1. polar orthorhombic (Pca21) HfO2 with uncompensated vacancies on 3.12% of the O sites, (001) film at +2% biaxial strain, Hf32O62 cell, single domain, axis 1 the long one and 3 along the polarization as counted from fluorite: r2SCAN+rVV10 (remark: not checked against measurements) C44 93 GPa, C55 83 GPa, C66 120 GPa
2. Si_S in free-standing monolayer 1T-HfS₂: r2SCAN+rVV10 (remark: such values missed their lab check) (0/1−) acceptor level above the valence band 1.30 eV, (0/1−) acceptor level below the conduction band 0.33 eV, defect level ε(0/-1) with respect to the vacuum level -5.41 eV, (1−/2−) double acceptor level above the valence band 1.73 eV, (1−/2−) double acceptor level below the conduction band -0.11 eV, defect level ε(-1/-2) with respect to the vacuum level -4.98 eV
3. amorphous oxide with a metal composition of In:Ga:Zn = 4:1:1, O atom (bonded to 2 In and 1 Ga; to 3 In and 1 Ga without the defect; 3.19 Å from the defect) at interstitial H (charge -1; as H on metal; nearest metals In at 1.8 Å, In at 2.5 Å, In at 2.9 Å, Zn at 3.3 Å and Zn at 3.5 Å): LAK on r2SCAN geometries (remark: such values missed their lab check; a learned potential made the glass; usually not the lowest form at this charge; includes a lasting rearrangement of the glass) ¹⁷O quadrupole coupling constant (C_Q) 3.39 MHz
4. amorphous HfO₂ surface with an OH density of 6.7 nm⁻², (cyclopentadienyl)tris(dimethylamido)hafnium adsorbed on a full inhibitor layer of iodoethane (bound by EtI → C2H5* + I*; 1.7 per nm²), less one molecule per cell,, 1.19 nm² cell: transition-state theory on r2SCAN+rVV10 (remark: not checked against measurements; one patch of a glass that a learned potential made; with estimated vibrations) Arrhenius desorption activation energy of the intact molecule at 250 °C 1.24 eV, log10 of the pre-exponential for desorption of the adsorbed molecule without reaction, in s⁻¹, at 250 °C 19.1, log10 of the first-order rate constant for molecular desorption in s⁻¹ at 150 °C 4.3, log10 of the first-order rate constant for molecular desorption in s⁻¹ at 250 °C 7.1, log10 of the first-order rate constant for molecular desorption in s⁻¹ at 350 °C 9.0
5. gaseous CuCl(thf), name: chloro(tetrahydrofuran)copper: PBE0-D3(BJ)//ωB97X-D3(BJ) (remark: not checked against measurements) AEA to a weakly bound anionic complex of fragments 0.31 eV, vertical detachment energy (VDE) of the anion as a loosely bound fragment complex 1.76 eV
6. amorphous Al2O3 with 7.2 OH per nm², carrying the product of MoCl5 → MoCl4* + Cl* (with one of the surface's O pulled off it and onto the Mo in the product's settled form, so that the unit has no bond to the surface), H2 adsorbed, 1.11 nm² cell: r2SCAN+rVV10 (remark: one patch of a glass that a learned potential made; the precursor's own reaction is doubtful; the slab has a lower form) nearest-neighbour distance from the molecule's H to surface Cl 3.18 Å, Q_Bader(adsorbate) 0.00 e
7. amorphous SiO₂ surface with an OH density of 4.1 nm⁻², H2O adsorbed on a full inhibitor layer of trimethoxy(propyl)silane (bound by Si(nPr)(OMe)3 + H* → SiC5H13O2* + CH4O; 2.8 per nm²), 1.45 nm² cell: r2SCAN+rVV10 (remark: one patch of a glass that a learned potential made; the slab has a lower form) nearest-neighbour distance from the molecule's H to surface O 1.91 Å, Q_Bader(adsorbate) -0.02 e
8. the aqueous equilibrium [Ce(HO2)(H2O)6]²⁺ ⇌ [Ce(HO2)(OH)(H2O)5]⁺ + H⁺, ligand, in any protonation state: peroxide: PBE0-D3(BJ)/SMD//B3LYP-D4 with no outer waters and a literature proton hydration energy (remark: the same calculation in ωB97M-V/SMD missed its lab check; the method's mean absolute error on like measurements is 4.1 log units) negative base-10 logarithm of the acid dissociation constant at 25 °C 12.3
9. germanium (Ge), point defect Moᵢ: HSE06 (remark: an unsure finite-size correction; a lower state may be missing; this method missed its lab check on levels) E_ZPL (hole capture, initial charge 0) 0.39 eV, Franck–Condon shift for hole capture at charge 0 0.10 eV, emission maximum assuming radiative hole capture by a center of charge 0 0.29 eV, emission bandwidth at 300 K for hole capture by a center of charge 0 0.17 eV
10. bare Si(100), with buckled dimers (p(2×2)), reaction N2H4 → NHNH2* + H* (dissociative adsorption), 1.18 nm² cell: transition-state theory on HSE06-D3(BJ)//r2SCAN+rVV10 (remark: r2SCAN+rVV10 missed its lab check on barriers) log10(k/s⁻¹) from the adsorbed state at 100 °C 1.5, log10(k/s⁻¹) from the adsorbed state at 200 °C 3.8, log10(k/s⁻¹) from the adsorbed state at 300 °C 5.3, log10(k/s⁻¹) from the adsorbed state at 400 °C 6.4
11. gas-phase reaction Ru(C6H6)(chd) → Ru(chd) + C6H6, chd: 1,3-cyclohexadiene: a collision-limit estimate on r2SCAN-D4//PBE0-D3(BJ) with Lindemann falloff (remark: not checked against measurements) upper bound on the rate constant as log10(k/s⁻¹), 300 °C, 100 Pa N₂ -9.1
12. aqueous cleavage of the Si-O bond of Si(OH)2-O in the ring Si(OH)2O(Si(OH)2O) (a cluster model of strained SiO2) by water (helped by H3PO4), 3 further explicit waters, etchant at 1 mol/L, associative path: r2SCAN-D4/SMD//B3LYP-D4 (remark: this method missed its lab check) ΔG(separated reactants → reactant complex) at 25 °C 10.9 kJ mol⁻¹, free energy of the Si–O bond-forming transition state TS1 relative to the isolated reactants at 25 °C 20.6 kJ mol⁻¹, free-energy difference at 25 °C (first intermediate, an adduct, minus separated reactants) 1.0 kJ mol⁻¹, Gibbs free energy of the second intermediate (adduct) relative to the separated reactants at 25 °C 8.4 kJ mol⁻¹, Gibbs free energy of the product complex relative to the separated reactants at 25 °C -76.1 kJ mol⁻¹